Computed values

Within PBEsol, a neutral vacancy on the tin sublattice (next to 6 Se) in a sheet of Sn3SSe5 (27-atom simulation cell) (remark: doubtful) is found to have a net spin moment of the cell of 0.000 μB and a largest spin moment on one atom of 0.000 μB.

Neutral antisite arsenic on the phosphorus sublattice in GaIn2PAs2 [P3m1] (24-atom cell, chemical potentials of the pure elements) was studied in PBEsol, where its formation energy equals -0.1 eV.

A neutral vacancy on the germanium sublattice (site 2 of 2) in GeSi2N4 [Pm] (28-atom simulation cell) was studied in PBE, where its net spin moment of the cell equals 4.001 μB.

AlIn2P2As(11-20) surface [P3m1] (6.2 Å slab) was studied in LDA (remark: doubtful: it includes the strain energy of another functional's geometry), where its surface energy equals 0.8 J/m².

InSc2Y2N5(100) surface [C2/m] (14.3 Å slab) was studied in PBEsol, where its surface energy equals 3.1 J/m².

Within PBE, TaZnB4 [Pmmm] is found to have a density of states within about 0.4 eV of the Fermi level of 0.175 states/eV per atom.

Within PBE, AlIn2Cu3O6 [C2/m] is found to have a bulk modulus of 137 GPa.

Within PBEsol+U, a (100)-oriented film of VO2 (approximately 9 Å thick) is found to have a work function of 5.9 eV.

A neutral O vacancy in rutile-type ZrO2 [P42/mnm] (24-atom cell, O-rich) was studied in PBEsol (remark: doubtful: it includes the strain energy of another functional's geometry), where its formation energy equals 6.9 eV.

GaIn5PAs5 [Cm] was studied in PBE, where its formation energy equals -0.2 eV per atom.

A sheet of Hf3ZrS12 was studied in PBE (remark: doubtful: it includes the strain energy of another functional's geometry), where its formation energy equals -1.2 eV per atom.

Within r²SCAN, GaB5As6 [Cm] is found to have a lattice constant a of 13.04 Å, a lattice constant b of 3.457 Å and a lattice constant c of 8.332 Å.

In the lab, CuCl (γ) shows a band gap of 3.4 eV (direct). beta-CuCl was studied in PBE, where its calculated band gap equals 0.5 eV.

SrBiS2F [P4/nmm] was studied in SevenNet-l3i5+D3(BJ) (machine-learned potential), where its formation energy equals -1.9 eV per atom.

Within PBEsol, an indium atom occupying a tin lattice site (site 2 of 3) in SnGe [P3m1] (1/12 substitution) is found to have a lattice constant a of 4.289 Å, a lattice constant c of 10.78 Å, a mean distance from the doped site to its 4 nearest neighbours of 2.713 Å and a change in volume per atom of -0.626 %.

MnFeNi6 [P4/mmm] (under -2% of biaxial strain in the (001) plane) was studied in PBEsol, where its density of states within about 0.4 eV of the Fermi level equals 0.859 states/eV per atom, its spin polarisation near the Fermi level equals -17.94 % and its largest spin moment on one atom equals 3.151 μB.